First-principles data

1. α-cristobalite SiO2(101) slab with single (Q3) silanols at a coverage of 4.9 nm⁻², adsorbed product of the step O-H* + Ru(EtCp)(dmpd) → O-Ru(EtCp)* + Hdmpd (dmpd = 2,4-dimethylpentadienyl), adsorbate coverage of 0.61 per nm²: r²SCAN on r²SCAN+rVV10 geometries (remark: the product may have lower forms) ΔE_vac relative to the adsorbate-free surface -0.47 eV
2. amorphous In-Ga-Zn oxide (In:Ga:Zn = 10:1:1), O atom (bonded to 2 In and 1 Ga; 3.18 Å from the defect) at an O vacancy (charge +2; the missing O was bonded to 3 In; nearest metals In at 2.3 Å, In at 2.5 Å, In at 3.0 Å, In at 3.2 Å and In at 3.5 Å): r2SCAN (remark: not checked against measurements; a learned potential made the glass; without the cell's charged background, about 0.2 eV higher per unit of positive charge; with the core hole its sign may differ) O 1s binding energy shift in the initial-state approximation, relative to the O mean in the pristine film 0.17 eV, initial-state contribution to the O 1s binding energy shift, referenced to the same atom with no defect present 0.02 eV
3. amorphous Ga2O3, O atom (bonded to 4 Ga; to 3 Ga without the defect; 3.82 Å from the defect) at interstitial H (charge -1; as a hydroxyl; nearest metals Ga at 2.4 Å, Ga at 2.4 Å, Ga at 2.5 Å, Ga at 2.8 Å and Ga at 3.2 Å): HSE06 on r²SCAN geometries (remark: such values missed their lab check; a learned potential made the glass; metals trap two of the electrons, and in HSE06 such forms are almost never as stable as charge +1; includes a lasting rearrangement of the glass) ¹⁷O NMR quadrupolar coupling parameter C_Q 2.73 MHz
4. gas-phase reaction Mn(C5Me5)2 → Mn(C5Me5) + C5Me5: a collision-limit estimate on PBE0-D3(BJ) (remark: not checked against measurements; the functionals disagree widely) log10 of the upper-bound first-order rate constant (s⁻¹) in the high-pressure limit at 200 °C -6.7, log10 of the upper-bound first-order rate constant (s⁻¹) in the high-pressure limit at 300 °C -1.6, log10 of the upper-bound first-order rate constant (s⁻¹) in the high-pressure limit at 400 °C 1.9